At the r2SCAN+rVV10 level, La5YAs6 (lanthanum yttrium arsenide) [No. 12] shows a bulk elastic modulus of 73 GPa.